{"formula": "Cd3Hg3S2Se4", "sg": "P1, No. 1", "xc": "GAM", "E_mix (ref. Cd3SSe2 and Hg3SSe2, both Cc) [meV/atom]": -0.917}